Simulation summary

r²SCAN run on densified a-SiO2 with one extra Mg atom, charge state +2, ground-state site in each structural model, averaged over models (remark: the glass is a bond-switching model) finished: Bader charge of Mg = 1.79 e, net spin moment = 0 μB
r²SCAN run on In-Ga-Zn oxide (amorphous, 2:2:1 metal atomic ratio), O atom (bonded to 1 In, 1 Ga and 1 Zn; 2.49 Å from the defect) at interstitial H (charge -1; as a hydroxyl; nearest metals Zn at 2.5 Å, Ga at 2.5 Å, In at 2.8 Å, Zn at 2.8 Å and In at 3.0 Å) (remark: not checked against measurements; a learned potential made the glass; metals trap two of the electrons, and in HSE06 such forms are almost never as stable as charge +1; without the cell's charged background, about 0.2 eV higher per unit of positive charge; with the core hole its sign may differ) finished: initial-state O 1s binding-energy shift (relative to its element's mean in the defect-free film) = -0.12 eV, initial-state O 1s binding-energy shift (relative to the same atom without the defect) = -0.05 eV
HISS run on InGaZnO4 (space group P2/m), Hf on In's site next to a vacancy of O, with its cations ordered, on the In site with 6 O neighbours at a mean 2.19 Å and the O site with 1 Ga + 3 In neighbours at a mean 2.15 Å, net spin 0 μB at charge +3 and 1 μB at charge +2 (remark: one charge is never the lowest (negative U); the pair isn't bound at some charges; from an extrapolated curve; such values missed their lab check) finished: relaxation energy (charge +2, from the geometry of charge +3) = 1.03 eV, Huang Rhys factor (charge +2, from the geometry of charge +3) = 41
r2SCAN+rVV10//rev-vdW-DF2 run on step in which adsorbed CH3C(O)NCH and adsorbed O react to give adsorbed CH3C(O)NC and adsorbed OH on Ir(111) (remark: not checked against measurements) finished: reaction energy (each species adsorbed separately) = 0.03 eV
rev-vdW-DF2//r2SCAN+rVV10 run on α-quartz SiO2(0001) with a geminal silanol density of 9.7 × 10^14 OH/cm², etch step (*O)2SiF(OH) + HF(g) → (*O)SiF2(OH) + *OH (HF breaking the Si-O back bond), 1.44 nm² slab cell (remark: not checked against measurements) finished: adsorption energy before reaction (negative if bound) = -0.52 eV, reaction energy (from the separated reactants to the product) = 0.01 eV, reaction energy (from the separated reactants to the product, at the best site found) = -0.25 eV
RPBE//r2SCAN+rVV10 run on ZnF2(110) with a single extra ZnF2 formula unit, reaction ZnCl2* → ZnCl2(g) at the added Zn atom (originally bonded to 5 F), 1.65 nm² slab cell (remark: not checked against measurements) finished: desorption energy of the etch product = 0.06 eV
rev-vdW-DF2 run on the reaction Al(CH3)2Cl2* → Al(CH3)Cl2* + CH3* on Al-terminated Al3Ti(110) finished: Al-C distance in the transition state (breaking bond) = 3.68 Å, magnitude of the transition state's imaginary frequency (rigid slab) = 27 cm-1, net Bader charge on the adsorbate in the transition state = -0.78 e, zero-point correction to the forward barrier = -0.02 eV
LAK on r2SCAN geometries run on amorphous In-Ga-Zn oxide (In:Ga:Zn = 5:1:6), O atom (bonded to 3 In and 1 Zn; 3.16 Å from the defect) at interstitial H (charge -1; as a hydroxyl; nearest metals In at 2.6 Å, Zn at 2.6 Å, In at 2.7 Å, Zn at 2.7 Å and In at 2.8 Å) (remark: such values missed their lab check; a learned potential made the glass; the structure isn't a minimum in HSE06; it may ionize in a larger cell; metals trap two of the electrons, and in HSE06 such forms are almost never as stable as charge +1; the sign means little, as η is near 1) finished: quadrupole coupling C_Q of ¹⁷O = -1.55 MHz
HSE06+rVV10 on r2SCAN+rVV10 geometries run on lone In atom on a free-standing graphene membrane with a divacancy, 4 of its perimeter carbon atoms being replaced by O (remark: the same calculation in r2SCAN+rVV10 missed its lab check) finished: binding energy (at its deepest site, against the free atom, positive if bound) = 1.21 eV, energy relative to the free atom (at the transition state for passing through) = 1.79 eV, energy relative to an adatom on the pristine sheet (at its deepest site) = -0.27 eV, energy relative to an adatom on the pristine sheet (at the transition state for passing through) = 2.73 eV
PBE0-D3(BJ)//ωB97X-D3(BJ) run on gaseous CClBrI2, name: bromochlorodiiodomethane (remark: not checked against measurements) finished: adiabatic ionization energy (the cation is rearranged) = 8.97 eV, vertical electron affinity = 1.29 eV, adiabatic electron affinity = 1.98 eV, anion vertical detachment energy = 2.78 eV
detailed balance with unit sticking on RPBE//rev-vdW-DF2 run on atomic Br adsorbed on Mo/N-terminated β-Mo2N(001) (remark: the same calculation in rev-vdW-DF2 missed its lab check on binding energies) finished: log10 of the desorption rate constant in s⁻¹ (200 °C) = -20.9, log10 of the desorption rate constant in s⁻¹ (300 °C) = -14.8, log10 of the desorption rate constant in s⁻¹ (400 °C) = -10.6
r²SCAN run on β-Ga2O3 (space group C2/m), Mg on Ga's site next to a vacancy of O, in its lowest form at each charge (remark: not checked against measurements) finished: relaxation volume (charge +1, Fermi level at the valence band top) = 6.6 Å³, relaxation volume (charge +1, Fermi level at the conduction band bottom) = 13.8 Å³, slope of the formation energy with tensile biaxial strain in the (001) plane (charge +1, Fermi level at the valence band top) = -63 meV/%, slope of the formation energy with tensile strain under uniaxial stress along [100] (charge +1, Fermi level at the valence band top) = 20 meV/%
PBE0-D3(BJ)/SMD//B3LYP-D4 run on reaction of the OH⁻ ion with Ge(SiH3)F2-H (a cluster model of SiGe) in water that breaks the Ge-H bond, microsolvated by 3 extra waters, 1 mol/L etchant, associative route (remark: this method missed its lab check; rough, as its top isn't a saddle; ωB97M-V's barriers for Ge and SiGe are far above those from measured etch rates) finished: Gibbs energy barrier at 25 °C (largest rise from the reactants or any minimum reached first) = 123.1 kJ/mol, log10 of the Eyring rate per bond in s⁻¹ (25 °C, 1 mol/L of etchant) = -8.8
ωB97M-V//ωB97X-D3(BJ) run on electron-impact cracking of W(CO)4(PH3) gas to W(CO)3(PH3)⁺ + CO + 2e⁻ (remark: not checked against measurements; far from the other functionals) finished: thermochemical threshold energy at 0 K = 9.08 eV
transition-state theory on ωB97M-V//r2SCAN+rVV10 run on amorphous Si3N4 with 4.3×10¹⁴ cm⁻² NH2 and 4.3×10¹⁴ cm⁻² NH, H2O adsorbed on a full inhibitor layer of methanesulfonic acid (bound by MeSO3H + NH2* → CH3SO3* + NH3; 3.4 per nm²), 1.16 nm² periodic slab, gas held at 10 Pa (remark: r2SCAN+rVV10 missed its lab check on layers' densities and losses; one patch of a glass that a learned potential made; the slab has a lower form) finished: log10 of the equilibrium fractional coverage by the intact molecule, ignoring reactions (250 °C) = -6.1
rev-vdW-DF2 run on the reaction MoOCl* → MoCl* + O* on Si-terminated hexagonal MoSi2(10-11) (remark: this method puts whole depositions too far uphill) finished: reaction energy (each species adsorbed separately) = -0.01 eV